Simulation summary

formula & space group & case & method & result & expt. \\
\hline
MgCdTe$_2$ & P3m1 & - & PBEsol & lattice parameter a 4.576 Å; c-axis length 7.463 Å; density ρ 4.810 g/cm³; average nearest-neighbor distance 2.796 Å; shortest nearest-neighbor distance 2.786 Å & - \\
(0001)-oriented β-Ge$_3$N$_4$ surface & P6$_3$/m & slab thickness = 6.2 Å & PBEsol & surface formation energy 2.08 J/m2 & - \\
(110)-oriented zinc-blende GaN surface & F-43m & slab thickness = 11.1 Å & LDA & valence band maximum below the vacuum level 6.09 eV & GaN (P63mc): ionisation energy = 7.5 eV (p-type; sum of electron affinity and band gap) \\
(100)-oriented In$_3$Al$_2$As$_2$Sb$_3$ surface & Imm2 & slab thickness = 8.9 Å & PBE & EA 3.97 eV & - \\
Ga$_2$CO & P3m1 & substitutional nitrogen impurity at the carbon site, on 1 of 9 sublattice sites & PET-MAD-S 1.6 (machine-learned potential) & substitution energy -2.26 eV & - \\
luzonite-type AlGa$_3$As$_4$ & - & - & PET-OMat-S+D3(BJ) (machine-learned potential) & bulk elastic modulus 68 GPa & - \\
Bi2InSbS6 & Cm & - & PBE+D3(BJ) & calculated band gap 0.82 eV & - \\
HgZnTe2 & R3m & (11-20) surface, 11.1 Å film & PBEsol & surface formation energy 0.22 J/m2 & - \\